formula & system & functional & nearest-neighbour C_ads–Ru_surf distance [Å] & max. Ru-C bond length (adsorbate) [Å] & max. C-C bond length (adsorbate) [Å] \\
\hline
RuCp2 adsorbed on Ru(0001) precovered with 3.8 CO per nm² & 1.59 nm² cell & rev-vdW-DF2 & 2.35 & 2.22 & 1.47 \\